formula  system  theory  remark  pair interaction energy at an interatomic distance of 2.2 Å [eV]  pair interaction energy at an interatomic distance of 2.4 Å [eV]  pair interaction energy at an interatomic distance of 2.6 Å [eV]
two-atom system of uncharged Fe and Cd in free space  lowest electronic state found, relative to the separate atoms  scalar-relativistic Hartree-Fock  not checked against measurements  2.379  1.430  0.820